Au2 O8 Sr5 in I4/mmm by r2SCAN+D3(BJ) => calculated band gap 1.7 eV
Ag1 Ga1 Se4 Zn2 in Pm, germanium substitutional on gallium, 1/4 substitution by LDA (remark: doubtful: it includes the strain energy of another functional's geometry) => substitution energy 1.4 eV
Ir16 Ni1 Pt1 in C2/m by r2SCAN => density 21.78 g/cm³, mean distance to the nearest neighbour 2.681 Å, lattice constant a 8.995 Å, lattice constant b 8.138 Å, lattice constant c 7.663 Å, β of the conventional cell 115.2 °
ordered CdS0.4Se0.6 in Cm by DD-r2SCANH => calculated widest gap near the Fermi level 1.750 eV, calculated gap between filled and empty levels 1.750 eV
Co1 Sn2 Zr6 in P-62m, scandium substitutional on zirconium (13-fold site), 1/18 substitution by MACE-MPA-0 (machine-learned potential) => substitution energy 0.0 eV
Ag3 Pt1 in Pm-3m by r2SCAN => lattice constant a 4.054 Å, density 12.92 g/cm³, mean distance to the nearest neighbour 2.867 Å, mean distance from Pt to its 12 nearest neighbours 2.867 Å
Sc3GeTe2 in C2/c by PBEsol (remark: without LO-TO splitting) => highest zone-center phonon 239 cm-1
In1 Np2 Pt2(100) surface in P4/mbm, film thickness 3.8 Å by r2SCAN+SOC => density of states within about 0.2 eV of the Fermi level 0.814 states/eV per atom, largest spin moment on one atom 3.899 μB, largest orbital moment on one atom, in size 1.410 μB
Fe4Pt2Pd3 in C2/m, (100) surface, 16.0 Å film by PBEsol => surface energy 2.3 J/m2
C54 titanium digermanide(010) surface, film thickness 8.5 Å by r2SCAN => mean distance to the nearest neighbour 2.587 Å, distance between the film's outermost nuclei 7.552 Å, shortest distance between two atoms 2.548 Å
Ca2 N2 Rh1 in I4/mmm, neutral antisite calcium on the rhodium sublattice, 25-atom supercell by r2SCAN => mean outward shift of the defect site's first shell of neighbours 0.322 Å, largest shift of a host atom 0.322 Å
Si2 Ta1 Zr2(100) surface in P4/mbm, film thickness 13.7 Å by TM => calculated band gap 0.0 eV